Computed values

gas-phase reaction Si3H8 → Si(SiH3)2 + H2 | CCSD(T)//PBE0-D3(BJ) (remark: the same calculation in ωB97M-V missed its lab check; the saddle lies below the separated products) | ΔH‡ (298 K), one step: 202.0 kJ mol⁻¹
Tc + Hg system (two neutral atoms in free space), lowest electronic state found, head-on collision, by centre-of-mass energy | scalar-relativistic PBE0 (remark: not checked against measurements) | r_min at 1000 eV: 0.740 Å | r_min at 3000 eV: 0.542 Å
CoSi2, A step (close-packed, with a square microfacet) on the (111) surface, fluorite structure, unreconstructed, terrace ending in a whole Si-Co-Si layer, one layer high, from the vicinal (113) surface with terraces 5.4 Å wide, second lowest-energy edge termination in PBEsol at midway chemical potentials, whose least coordinated atom is Si with 5 neighbours, stoichiometric | LDA on rescaled PBEsol geometries (remark: the same calculation in r2SCAN+rVV10 missed its lab check) | step energy per repeat unit along the edge: 1289 meV | E_step per unit length: 344.7 meV/Å
interstitially dissolved O at the (112)[11̄0] symmetric tilt boundary in C11b MoSi₂, one solute atom per 0.82 nm² | GGA-PBEsol (remark: not checked against measurements) | Δ(2γ_int) per solute atom in the Rice-Wang model, solute in the as-cleaved position (negative = embrittling): -2.15 eV
breithauptite (NiSb) [P6₃/mmc, no. 194], r2SCAN structure | LAK + Boltzmann transport with a constant relaxation time (remark: the same calculation in r2SCAN missed its lab check on Hall coefficients for a constant mean free path; the mean Hall coefficient's sign depends on the scattering that is assumed) | weak-field ordinary Hall coefficient at 295 K with the magnetic field along the a axis: 1.05 ×10⁻¹⁰ m³/C | ordinary Hall coefficient R_0 in the low-field limit (T = 295 K, H ∥ c, negative for electrons): -0.553 ×10⁻¹⁰ m³/C | direction-averaged ordinary low-field Hall coefficient R_H at 295 K (negative for electrons): 0.514 ×10⁻¹⁰ m³/C
CuAl₂ [I4/mcm, no. 140], interstitial hydrogen atom | r²SCAN (remark: not checked against measurements) | defect formation energy relative to the lowest-energy H site at the Cu-rich limit where a native defect becomes spontaneous: 0.00 eV | defect formation energy relative to the lowest-energy H site at the Al-rich limit where a native defect becomes spontaneous: 0.00 eV | defect formation energy relative to the lowest-energy H site, with chemical potentials halfway between their extremes: 0.00 eV
splitting of chemisorbed SiClN(CH₃)₂ into adsorbed SiN(CH₃)₂ and a chlorine adatom on Si-terminated C54-type TiSi₂(111) | r2SCAN+rVV10//rev-vdW-DF2 (remark: the same calculation in rev-vdW-DF2 missed its lab check) | reaction barrier measured from the adsorbed reactant: 0.66 eV
low-density non-crystalline InGaZnO₄ (mass density 5.24 g/cm³), O atom (neighbours Ga at 1.81 Å (which has 4 O), Ga at 1.89 Å (4 O), In at 2.18 Å (6 O); 2.69 Å from the defect) at an O vacancy (charge +1; the missing O was bonded to 2 Ga and 1 Zn; nearest metals Ga at 1.8 Å, Ga at 1.8 Å, Zn at 2.2 Å, Ga at 3.2 Å and In at 3.4 Å) | r²SCAN (remark: not checked against measurements; a learned potential made the glass; this form is never the stable one in HSE06) | ¹⁷O isotropic hyperfine coupling constant: -51.7 MHz | oxygen-17 principal hyperfine parameter A of smallest magnitude: -39.9 MHz | ¹⁷O hyperfine coupling A_yy (intermediate-magnitude principal value): -40.0 MHz | ¹⁷O hyperfine principal value (largest in magnitude): -75.1 MHz
Pt [Fm3̄m, no. 225], one oxygen atom captured by a single vacancy, O next to 3 Pt | r²SCAN (remark: run without spin, though r2SCAN would give the crystal moments) | shortest oxygen-platinum distance: 1.99 Å | off-center displacement of O from the vacancy at the nearest ideal Pt site: 1.34 Å
an isolated pair of neutral Ge and Ir atoms, lowest electronic state found, relative to the separate atoms | scalar-relativistic Hartree-Fock (remark: not checked against measurements) | interatomic potential at 0.35 Å: 8490.6 eV | interatomic potential at 0.4 Å: 5793.5 eV | interatomic potential at 0.45 Å: 4085.7 eV | interatomic potential at 0.5 Å: 2934.2 eV | interatomic potential at 0.6 Å: 1533.2 eV | interatomic potential at 0.7 Å: 846.2 eV
LiPt₇ [Fm3̄m, no. 225] | r2SCAN with spin–orbit coupling (remark: not checked against measurements) | total Fermi surface area, summed over both spins: 48.6 Å⁻² | mean Fermi velocity v_F: 4.56 ×10⁵ m/s | electronic density of states at the Fermi energy, N(E_F): 1.12 states/(eV atom)
β-Si₃N₄, manganese dopant on a silicon site, charge -1, spin 2, about Cs symmetry, nucleus: Si with 4 N at 1.69 to 1.75 Å, 3.1 Å from the atom with the most spin, mean of 2 alike | DD-PBE0 on HSE06 geometries | net spin within the atom's Voronoi cell: 0.011 electrons
AlMe3 adsorbed on Si(100)-(2×1), with one OH and one H on each dimer, and every OH on the same side of the row, coverage 0.85 per nm², intact | r2SCAN+rVV10 (remark: at best metastable, as a reacted form is lower in r2SCAN+rVV10) | net Bader charge of the adsorbate: 0.02 e | E_vac(after adsorption) − E_vac(before adsorption): 0.61 eV
single O₂ molecule on freestanding graphene with a pore formed by removing one six-carbon ring and substituting N for the 6 edge atoms, at the transition state for passing through | rev-vdW-DF2 on r2SCAN+rVV10 geometries | total spin magnetic moment: 2 μ_B
Ag [Fm3̄m, no. 225], in shear on (111) along [11-2], other stresses relaxed | RPBE (remark: so low a stress is rough, and there may be a later peak) | τ_true at shear strain γ = 1.4%: 0.20 GPa | τ_true at shear strain γ = 3.5%: 0.47 GPa | τ_true at shear strain γ = 7%: 0.80 GPa | τ_true at shear strain γ = 10.5%: 0.98 GPa | τ_true at shear strain γ = 12.2%: 1.01 GPa | τ_true at shear strain γ = 14%: 1.03 GPa
amorphous indium gallium zinc oxide with an atomic ratio of In:Ga:Zn = 1:3:2, O atom (bonded to 1 Ga and 2 Zn; 3.04 Å from the defect) at an O vacancy holding one H (charge -1; as H on metal; the missing O was bonded to 3 Ga; nearest metals Ga at 1.4 Å, In at 2.1 Å, Zn at 2.4 Å, Ga at 3.3 Å and Ga at 3.4 Å) | r²SCAN (remark: such values missed their lab check; a learned potential made the glass; metals trap two of the electrons, and in HSE06 such forms are almost never as stable as charge +1) | ¹⁷O C_Q: 5.26 MHz | quadrupole asymmetry parameter η: 0.77